{"compound": "pristine anatase TiO2(101)", "system": "surface Ti atom (bonded to 6 O, and to O of the adsorbate; 1.4 Å below the adsorbate-free surface's top heavy atom) beside adsorbed atomic O, surface concentration Γ = 0.86 nm⁻²", "method": "r²SCAN ΔSCF on r²SCAN+rVV10 geometries", "remark": "less sure for a transition metal in a compound", "titanium 2p3/2 core-electron binding energy shift (ΔCEBE) from the same level in the substrate [eV]": 0.19, "Ti 2p3/2 CLS in the initial-state approximation, relative to the substrate peak [eV]": 0.14, "final-state contribution to the Ti 2p3/2 core-level shift relative to the substrate peak [eV]": 0.05}
{"compound": "clean C54-TiSi2(001)", "system": "surface Ti atom (bonded to 7 Si, and to Cl of the adsorbate; 0.1 Å above the adsorbate-free surface's top heavy atom) beside reacted AlMeCl2 (inserted into a surface bond), surface concentration Γ = 0.64 nm⁻²", "method": "PBEsol ΔSCF on r²SCAN+rVV10 geometries", "remark": "its lab check passed, but had no case like this; the thin slab distorts; the surface is metastable, as it has a lower form; other products may be lower", "titanium 2p3/2 core-electron binding energy shift (ΔCEBE) from the same level in the substrate [eV]": 0.62}